| formula | symmetry | case | functional | remark | result |
|---|---|---|---|---|---|
| Mn$_{2}$Te$_{3}$ | P6$_{3}$/mcm, hexagonal | - | DFT (r2SCAN) | - | electronic DOS in a window of about ±0.2 eV centered on the Fermi energy 0.466 states/eV per atom; spin polarization near the Fermi level 48.59 %; highest spin magnetic moment among all atomic sites 3.618 Bohr magnetons |
| CHfNTa | R$\bar{3}$m, rhombohedral | - | hybrid DFT (HSE06) | - | electronic DOS in a window of about ±0.2 eV centered on the Fermi energy 0.243 states/eV per atom |
| La3CoAl3Si2 | P-62m | - | DFT (LDA) | - | electronic DOS in a window of about ±0.2 eV centered on the Fermi energy 0.414 states/eV per atom |
| NbNi3 | P63/mmc | (0001) surface, 8.5 Å film | DFT (r2SCAN) | - | electronic DOS in a window of about ±0.2 eV centered on the Fermi energy 0.679 states/eV per atom |
| Cl$_{2}$Lu$_{2}$Pb | R$\bar{3}$m, rhombohedral | free-standing 2D crystal, 3-layer-thick film | rVV10 | - | electronic DOS in a window of about ±0.2 eV centered on the Fermi energy 0.241 states/eV per atom |
| AlFeMn(110) | I4mm, tetragonal | 9.4 Å thick film | DFT-PBEsol | doubtful | electronic DOS in a window of about ±0.2 eV centered on the Fermi energy 0.851 states/eV per atom; spin polarization near the Fermi level 31.25 %; highest spin magnetic moment among all atomic sites 1.288 Bohr magnetons |
| NiRhZn$_{2}$(110) | Fm$\bar{3}$m, cubic | 4.1 Å thick film | vdW-DF3-opt2 | - | electronic DOS in a window of about ±0.2 eV centered on the Fermi energy 1.147 states/eV per atom |
| AlCaPdSi$_{2}$ | I$\bar{4}$m2, tetragonal | - | DFT (r2SCAN) | - | electronic DOS in a window of about ±0.2 eV centered on the Fermi energy 0.208 states/eV per atom |
| Ir3Ni | I4/mmm | (100) surface, 3.7 Å film | optPBE-vdW | - | electronic DOS in a window of about ±0.2 eV centered on the Fermi energy 1.953 states/eV per atom |
| Ag$_{2}$BBaSe$_{4}$(100) | I$\bar{4}$2m, tetragonal | 17.0 Å thick film | hybrid DFT (HSE06) | - | electronic DOS in a window of about ±0.2 eV centered on the Fermi energy 0.297 states/eV per atom |
| InY$_{2}$Zn(110) | P4/mmm, tetragonal | 10.1 Å thick film | DFT (r2SCAN) | - | electronic DOS in a window of about ±0.2 eV centered on the Fermi energy 0.878 states/eV per atom |
| ordered Hf$_{0.5}$Zr$_{1.5}$Au(110) | P4mm, tetragonal | 9.2 Å thick film | MGGAC | - | electronic DOS in a window of about ±0.2 eV centered on the Fermi energy 1.266 states/eV per atom |
| InIrY$_{2}$(110) | P4/mmm, tetragonal | 7.3 Å thick film | r2SCAN+SOC | - | electronic DOS in a window of about ±0.2 eV centered on the Fermi energy 0.781 states/eV per atom |
| Y2Pd2In | P4/mbm | (100) surface, 15.3 Å film | hybrid DFT (HSE06) | - | electronic DOS in a window of about ±0.2 eV centered on the Fermi energy 0.467 states/eV per atom |
| NbTe$_{8}$V$_{3}$ | R$\bar{3}$m, rhombohedral | free-standing 2D crystal, 1 monolayer | r2SCAN+D3(BJ) | - | electronic DOS in a window of about ±0.2 eV centered on the Fermi energy 0.600 states/eV per atom; spin polarization near the Fermi level 44.36 %; highest spin magnetic moment among all atomic sites 1.692 Bohr magnetons |
| Ni$_{5}$Pd(10$\bar{1}$0) | P$\bar{3}$m1, trigonal | 6.6 Å thick film | hybrid DFT (HSE06) | doubtful: the cells may be in different spin or electronic states, so their differences needn't come from the stated change | electronic DOS in a window of about ±0.2 eV centered on the Fermi energy 0.258 states/eV per atom; spin polarization near the Fermi level -21.05 %; highest spin magnetic moment among all atomic sites 1.061 Bohr magnetons |
| Ag$_{2}$RhZn$_{5}$(100) | I4/mmm, tetragonal | 7.8 Å thick film | DFT (LDA) | doubtful | electronic DOS in a window of about ±0.2 eV centered on the Fermi energy 0.251 states/eV per atom |
| AsIrZr(100) | Imm2, orthorhombic | 6.2 Å thick film | mBEEF | - | electronic DOS in a window of about ±0.2 eV centered on the Fermi energy 0.440 states/eV per atom |
| Au$_{2}$Cu$_{3}$InSn$_{6}$(11$\bar{2}$0) | R$\bar{3}$, rhombohedral | 11.2 Å thick film | hybrid DFT (HSE06) | - | electronic DOS in a window of about ±0.2 eV centered on the Fermi energy 0.272 states/eV per atom |
| AgMgSc$_{4}$(101) | P4/mmm, tetragonal | 12.6 Å thick film | DFT-PBEsol | - | electronic DOS in a window of about ±0.2 eV centered on the Fermi energy 1.748 states/eV per atom |
| AgAu$_{8}$ | - | (110) surface slab, parent-cubic {100} orientation, thickness of about 12 Å, with replacement of the outermost gold by platinum | mBEEF | - | electronic DOS in a window of about ±0.2 eV centered on the Fermi energy 0.769 states/eV per atom |
| L12 MnPd3 | Pm-3m | (111) surface, 8.9 Å film | DFT (r2SCAN) | doubtful | electronic DOS in a window of about ±0.2 eV centered on the Fermi energy 0.775 states/eV per atom; spin polarization near the Fermi level -31.86 % |
| AuBaSn(11$\bar{2}$0) | P$\bar{6}$m2, hexagonal | 7.3 Å thick film | hybrid DFT (HSE06) | - | electronic DOS in a window of about ±0.2 eV centered on the Fermi energy 0.545 states/eV per atom |
| AuPd$_{6}$Zn$_{2}$ | - | (010) surface slab, thickness ≈ 11 Å, indexed as {001} in the underlying tetragonal cell, Ni substituted for the outermost Pd | DFT-PBEsol | - | electronic DOS in a window of about ±0.2 eV centered on the Fermi energy 1.219 states/eV per atom; spin polarization near the Fermi level -54.12 %; highest spin magnetic moment among all atomic sites 0.465 Bohr magnetons |